DFT results

Task: estimate the r²SCAN result for Li2Pb2Se3 (space group C2/m).
Answer: mean atomic volume 26.0 Å³ per atom

Q: What does GGA-PBEsol give for monoclinic Ge7 Si1 (space group Cm) (+0.75% uniaxial deformation along [100])?
A: The mean atomic volume is 22.7 Å³ per atom.